MACE-MPA-0 (machine-learned potential) run on Ba4Co (Fdd2, #43) finished: volume per atom = 51.5 Å³ per atom
LAK run on YAgS2 (C2/m, #12) finished: volume per atom = 24.7 Å³ per atom
SevenNet-0 (machine-learned potential) run on MgTi3Fe4 (R-3m, #166) finished: volume per atom = 13.2 Å³ per atom
SevenNet-l3i5 (machine-learned potential) run on Cd2Ge2PBi2As (P1, #1) finished: volume per atom = 30.2 Å³ per atom
GGA-PBEsol run on BaFe4InO7 (F-43m) (remark: not the ground state) finished: volume per atom = 13.1 Å³ per atom
PET-OMAD-S (machine-learned potential) run on Ru2Al3 (I4/mmm, #139), -0.5% biaxial strain in the (001) plane finished: volume per atom = 13.4 Å³ per atom
SevenNet-l3i5 (machine-learned potential) run on CrIr3 (P6_3/mmc, #194), +0.75% uniaxial strain along [0001] finished: volume per atom = 13.9 Å³ per atom
SevenNet-l3i5 (machine-learned potential) run on CuSiF6 (P-1, #2) finished: volume per atom = 11.4 Å³ per atom
PET-OMAD-S (machine-learned potential) run on WSi4C5 (R3m, #160) finished: volume per atom = 10.8 Å³ per atom
r²SCAN run on CoGe2 (I4/mcm, #140) finished: volume per atom = 13.7 Å³ per atom
HSE run on Zr2AgNi3In2 (P-4m2) finished: volume per atom = 16.4 Å³ per atom
HSE run on ordered Ga0.2Al0.8N (I4/m, #87), -3% uniaxial strain along [100] finished: volume per atom = 8.3 Å³ per atom
rVV10 run on MnH2 (I4/mmm), at 15 GPa (remark: not the ground state) finished: volume per atom = 5.2 Å³ per atom
r2SCAN+D3(BJ) run on SiCl2F3Br (Cmce, #64), at 0.5 GPa finished: volume per atom = 20.3 Å³ per atom
MACE-MPA-0 (machine-learned potential) run on Ba4CuAgSc2O8 (I4/mmm, #139) finished: volume per atom = 20.2 Å³ per atom
r2SCAN+rVV10 run on Pt2NiIrAl6 (P3m1, #156) finished: volume per atom = 15.2 Å³ per atom